Calculated properties

At the LAK ΔSCF on r2SCAN geometries level, an O atom (bonded to 2 Si at 1.61 to 1.66 Å with an angle of 138°; 2.4 Å from the defect's centre; 3.7 Å into the amorphous SiO2 from the electrode's outer plane) at an O vacancy (1.9 Å into the amorphous SiO2 from the electrode's outer plane) in a stack of TiN(001)/a-SiO2/TiN(001) MIM structure with 1.7 added oxygen atoms per nm² (remark: atoms' shifts narrowly missed their lab check; one small model of the interface; the oxide's binding energies are probably too high) shows an O 1s CEBE (zero at EF, scale calibrated to one measured line) of 531.87 eV. According to TASK on r2SCAN+rVV10 geometries, a short-circuited TiN(111)/Al0.67Sc0.33N(0001)/TiN(111) capacitor with a wurtzite film and Ti-terminated electrodes (8 cation planes thick, ordered alloy with zigzag chains of the rarer cation, rock-salt TiN strained to fit the film, abrupt single-domain model, with Hf in place of all the outermost cations at its top interface, polarized away from the top interface) (remark: the same calculation in HSE06 missed its lab check; the electrode is strained by up to 5.6%) has an EC − EF at the interface that the polarisation points away from of 1.11 eV, an n-type Schottky barrier with polarisation pointing towards the interface of 2.17 eV, a Φp (P pointing away from the interface) of 2.96 eV and a hole injection barrier at the electrode to which the polarization points of 1.90 eV. According to HSE06-D3(BJ)//r2SCAN+rVV10, the etch step (*Ge)(*GeH)2Ge(OCH3) + HF(g) → (*Ge)(*GeH)GeF(OCH3) + *GeH2 (HF breaking the Ge-Ge chain bond) on Ge(110), with one H on each top Ge atom (1.36 nm² cell) (remark: r2SCAN+rVV10 missed its lab check on barriers) has a reaction barrier measured from the adsorbed initial state of 2.37 eV, a transition state energy ETS referenced to the free reactants of 1.91 eV and a backward barrier of 1.20 eV. According to HSE06 on r2SCAN geometries, a Zn atom (neighbours O at 1.87, 1.95, 1.97 and 2.04 Å; nearest metal Ga at 2.95 Å; 4.42 Å from the defect) at an O vacancy holding one H (charge 0; as H on metal; the missing O was bonded to 3 Ga; nearest metals Ga at 1.7 Å, Ga at 2.0 Å, Ga at 2.0 Å, Zn at 3.5 Å and Ga at 3.5 Å) in amorphous oxide of Ga and Zn in the atomic ratio 2:1 (remark: a learned potential made the glass; this form is never the stable one in HSE06) has an integrated s spin density within the atom's PAW sphere of 0.004 electrons, a p-orbital spin population in the atom's PAW sphere of 0.003 electrons and a l = 2 spin population in the atom's PAW augmentation sphere of 0.001 electrons. According to r2SCAN on r2SCAN+rVV10 geometries, an N atom (bonded to 3 H, and to Si of the surface; donating an H bond to N) of intact adsorbed NH3 on a-Si3N4 carrying 4.3 F and 4.3 NH per square nanometre (0.86 nm⁻² coverage) (remark: one small patch, and a learned potential made the glass; the surface is metastable, as it has a lower form) has a ground-state q_Bader(N) of -1.38 e, a net Bader charge of the core-ionized nitrogen atom, core-hole charge included of -1.39 e and an adsorbate's uptake of Bader electrons in response to core ionisation (overstates the charge transfer) of 0.19. According to r2SCAN+rVV10, planar-constrained hexagonal h-GaN with 25% of the cations replaced by Ca and 25% by Sn (0 GPa, Ga24Ca12Sn12N48 quasirandom supercell, single configuration) has a cell volume divided by the number of cation sites of 26.24 Å3 and a c/a axial ratio of 1.312. At the hybrid DFT (HSE06) level, C substituting for Hf near the a-HfO2/a-SiO2 interface (7-coordinated site (all O) in amorphous SiO2, 0.1 Å away from interface 2) (remark: one site in one model; a metastable level; includes a wider rearrangement of the stack; not converged with the cell's size; this method missed its lab check; includes rebonding) shows a Franck–Condon (vertical) transition level from charge -3 to -2, above Ev of a-HfO2 of 2.67 eV, an energy gained by relaxing the defect in charge state -2 from the geometry of charge state -3 of 2.62 eV and a mass-weighted structural difference between the equilibrium geometries in charge states -2 and -3 of 30.5 amu^½ Å. At the r2SCAN+rVV10 level, CH4 adsorbed on bare diamond(100), with symmetric dimers (2×1) (coverage 0.99 per nm², intact) (remark: a lower magnetic state wasn't used) shows an energy cost of deforming the surface to its adsorbed geometry of 0.00 eV, an E_def(adsorbate) of 0.00 eV, an interaction energy of the strained adsorbate and surface in the distortion/interaction analysis of -0.16 eV, an Ec^nl contribution to E_ads of -0.12 eV, an adsorption-induced change in zero-point energy of 0.02 eV and a highest harmonic ν̃ of the adsorbate of 3148 cm-1. At the optB88-vdW//rev-vdW-DF2 level, the reaction W(CH3)* → W* + CH3* on Si-terminated tetragonal WSi2(112) precovered with 14.5 Si per nm² (1.24 nm² cell) (remark: the same calculation in rev-vdW-DF2 missed its lab check on clean surfaces' barriers; the search may have missed a lower arrangement of the layer) shows a change in apparent activation energy relative to the clean surface, both measured from the gas phase of 0.46 eV. According to ωB97M-V/SMD//B3LYP-D4 with no outer waters, [Hg(HSO4)(H2O)5]+ in aqueous media (octahedral, singlet, ligand bound by 1 sulfuryl O, protonated at sulfuryl O; ligand, in any protonation state: sulfate) has a Wiberg bond order from Hg to the ligand's sulphuryl O of 0.10, a lowest Hg–O(H2O) WBI of 0.08 and a highest Wiberg bond index (WBI) between Hg and a coordinated water molecule of 0.16. According to r2SCAN ΔSCF on r2SCAN+rVV10 geometries, an O atom (bonded to S, and to Ru of the surface) of intact adsorbed SO2 on Ru(0001) with one hcp-bound O atom per four top-layer Ru atoms (2×2 periodicity) (0.99 nm⁻² coverage) (remark: not checked against measurements) has a ΔBE(O 1s) vs. O bonded to S in SO2(g) (adsorbate-free surface work function Φ added) of -4.35 eV, an O 1s BE shift, initial-state part (adsorbate-free surface WF added, reference: O bonded to S in gas-phase SO2) of -0.46 eV and an O 1s BE shift due to final-state effects, referenced to O bound to S in SO2 vapor (WF of the adsorbate-free surface added to the BE) of -3.89 eV. According to r2SCAN ΔSCF, an O atom (of a hydroxyl; neighbours Ga at 2.10 Å (which has 5 O), In at 2.14 Å (5 O), In at 2.33 Å (6 O); H at 0.973 Å; 0.97 Å from the defect) at interstitial H (charge -1; as a hydroxyl; nearest metals Ga at 2.6 Å, In at 2.7 Å, In at 2.8 Å, In at 3.0 Å and In at 3.4 Å) in a-InGaZnO (In:Ga:Zn = 3:2:1) (remark: a learned potential made the glass; it may ionize in a larger cell; metals trap two of the electrons, and in HSE06 such forms are almost never as stable as charge +1; without the cell's charged background, about 0.2 eV higher per unit of positive charge) has a XPS chemical shift ΔEb of the O 1s level relative to its mean in the defect-free film of 1.56 eV.